First-principles data

With RPBE-D3//r²SCAN+rVV10, we obtain for WCl$_6$ adsorbate on a fluorinated α-Al$_2$O$_3$(0001) slab, 15.3 bridging F atoms/nm² (coverage 0.73 × 10¹⁴ cm⁻², molecular state) (remark: not checked against measurements) an adsorption energy, defined as E(adsorbate/surface) − E(surface) − E(free adsorbate) of -0.40 eV. With optB88-vdW//rev-vdW-DF2, we obtain for CH$_3$NCH$_2$ on the Mo/Si-terminated (110) surface of tetragonal MoSi$_2$ (remark: the same calculation in rev-vdW-DF2 missed its lab check) an energy of adsorption (negative = exothermic) of -2.09 eV and a formation energy E$_f$ with respect to gaseous CH$_4$, NH$_3$ and H$_2$ of 0.96 eV. With optB88-vdW//rev-vdW-DF2, we obtain for CH$_2$NH adsorbed on the Si/Ti termination of Ti$_5$Si$_3$(0001) (remark: the same calculation in rev-vdW-DF2 missed its lab check; the program warned about an electronic state) an energy of adsorption (negative = exothermic) of -2.73 eV and a formation energy E$_f$ with respect to gaseous CH$_4$, NH$_3$ and H$_2$ of -0.39 eV. Calculations on Ru(EtCp)2 adsorbed on Mo(110), with half a layer of O in threefold hollows (2×1) (coverage 0.89 × 10¹⁴ cm⁻², molecular state) with vdW-DF2 (remark: not checked against measurements) yield an adsorption energy, defined as E(adsorbate/surface) − E(surface) − E(free adsorbate) of -0.80 eV. With rev-vdW-DF2//r²SCAN+rVV10, we obtain for 1,2,4-triazole adsorbed on amorphous HfO2 with 6.7 OH per nm² (coverage 0.84 × 10¹⁴ cm⁻², molecular state) (remark: not checked against measurements; one small patch, and a learned potential made the glass) an adsorption energy, defined as E(adsorbate/surface) − E(surface) − E(free adsorbate) of -1.31 eV. Calculations on InMe3 adsorbed on Si(111), with one Cl on each top Si atom (coverage 0.87 × 10¹⁴ cm⁻², molecular state) with ωB97M-V//r²SCAN+rVV10 (remark: not checked against measurements; at best metastable, as a reacted form is lower in r2SCAN+rVV10) yield an adsorption energy, defined as E(adsorbate/surface) − E(surface) − E(free adsorbate) of -0.48 eV. Calculations on atomic Cl adsorbed on Si-terminated C49-TiSi2(021) (axes a < c < b) with r²SCAN+rVV10//rev-vdW-DF2 (remark: the same calculation in rev-vdW-DF2 missed its lab check) yield an energy of adsorption (negative = exothermic) of -3.86 eV and an energy of formation from HCl(g) and H$_2$(g) of -1.59 eV. With r²SCAN+rVV10, we obtain for BuOH adsorbed on β-Si3N4(0001) with 6.0 NH2 and 6.0 NH per nm² (coverage 0.67 × 10¹⁴ cm⁻², molecular state) (remark: not checked against measurements) an adsorption energy, defined as E(adsorbate/surface) − E(surface) − E(free adsorbate) of -0.71 eV. With rev-vdW-DF2//r²SCAN+rVV10, we obtain for InMe3 adsorbed on fluorinated bixbyite In2O3(111), with 10.1 F per nm² (coverage 0.56 per nm², intact) (remark: not checked against measurements; partly dissociated, with a bond stretched by over 18%; the gap nearly closes, so it's sensitive to the cell and method; one of several forms of this termination; at best metastable, as a reacted form is lower in r2SCAN+rVV10) an adsorption energy, defined as E(adsorbate/surface) − E(surface) − E(free adsorbate) of -1.37 eV. With r²SCAN+rVV10//rev-vdW-DF2, we obtain for SiH3F adsorbed on Si-terminated Mo3Si(110) (remark: the same calculation in rev-vdW-DF2 missed its lab check) an energy of adsorption (negative = exothermic) of -1.72 eV and a formation energy E$_f$ with respect to gaseous HF, SiH$_4$ and H$_2$ of -2.88 eV. With optB88-vdW//rev-vdW-DF2, we obtain for SiF$_4$(ads) on Si-terminated WSi$_2$(112), tetragonal phase (remark: the same calculation in rev-vdW-DF2 missed its lab check) an energy of adsorption (negative = exothermic) of -0.29 eV and a formation energy E$_f$ with respect to gaseous HF, SiH$_4$ and H$_2$ of -5.64 eV. With r²SCAN+rVV10//rev-vdW-DF2, we obtain for SiH4 adsorbed on Ir(111) precovered with 3.1 acac per nm² (1.61 nm² cell, acac: acetylacetonate) (remark: the same calculation in rev-vdW-DF2 missed its lab check on clean surfaces; a pose with a barely broken bond is lower; an adsorbed state may be short-lived; it may split as it lands; the layer has a lower arrangement that the search missed; the search may have missed a lower arrangement of the layer) an energy of adsorption (negative = exothermic) of -0.23 eV. Calculations on BF$_3$ on the bare (110) surface of rutile TiO$_2$ (coverage 0.87 × 10¹⁴ cm⁻², molecular state) with HSE06-D3//r²SCAN+rVV10 (remark: not checked against measurements; depends on the slab's thickness; at best metastable, as a reacted form is lower in r2SCAN+rVV10) yield an adsorption energy, defined as E(adsorbate/surface) − E(surface) − E(free adsorbate) of -0.99 eV. Calculations on CF$_2$ on hydroxylated bixbyite Y$_2$O$_3$(111) with 3.1 bridging OH per nm² (coverage 0.52 × 10¹⁴ cm⁻², molecular state) with r²SCAN+rVV10 (remark: not checked against measurements; at best metastable, as a reacted form is lower in r2SCAN+rVV10) yield an adsorption energy, defined as E(adsorbate/surface) − E(surface) − E(free adsorbate) of -2.48 eV. With ωB97M-V//r²SCAN+rVV10, we obtain for SiH$_3$ adsorbed on α-cristobalite SiO$_2$(101) with a mixed termination of 2.4 trimethylsiloxy and 2.4 OH nm⁻² (coverage 0.61 × 10¹⁴ cm⁻², molecular state) (remark: not checked against measurements; distant slab atoms move, so it may depend on the cell's size; one of several forms of this termination; at best metastable, as a reacted form is lower in r2SCAN+rVV10) an adsorption energy, defined as E(adsorbate/surface) − E(surface) − E(free adsorbate) of -0.23 eV. With optB88-vdW//rev-vdW-DF2, we obtain for Al(N(CH3)2)2(EtCp) adsorbed on Al/Ir-terminated IrAl(110) (remark: the same calculation in rev-vdW-DF2 missed its lab check) an energy of adsorption (negative = exothermic) of -3.36 eV and a formation energy relative to Al(s), CH$_4$(g), NH$_3$(g) and H$_2$(g) of 6.63 eV.